Q: What does HSE06-D3(BJ)//r2SCAN+rVV10 with a ωB97M-V cluster correction give for the etch step (*O)3SiF + HF(g) + iPrOH(g) → (*O)2SiF2 + *OH + CH3(CH(CH3)(OH))(g) (HF breaking the Si-O back bond, with iPrOH as the proton's relay) on SiO2(101) surface in the α-cristobalite phase with a silanol number of 4.9 OH/nm² (single silanols) (supercell cross-section 1.63 nm²) (remark: not checked against measurements; a better way to the gas may need less)?
A: The E_des of the gaseous product is 0.73 eV.

Q: What does HSE06-D3(BJ)//r2SCAN+rVV10 give for the reaction CH3* + H* → CH4(g) (recombinative desorption) at two neighbouring rebonded atoms at a step's foot (Si-CH3 and Si-H) on otherwise clean, 2×1-reconstructed (001) face of silicon with rebonded steps of type SB (periodic surface cell, 4.73 nm²) (remark: not checked against measurements; other bonds change too; the steps were kept buckled, though a level form with spins is lower in some methods)?
A: The energy required to desorb the gaseous product is 0.22 eV.

Task: estimate the HSE06-D3(BJ)//r2SCAN+rVV10 result for the etch step *Hf + *OH + HF(g) → *Hf-F + H2O(g) (HF turning OH into H2O) on amorphous HfO2 with 6.7 OH per nm² (1.19 nm² cell) (remark: not checked against measurements; a better way to the gas may need less; one patch of a glass that a learned potential made; other bonds change too).
Answer: E_des(product) 0.85 eV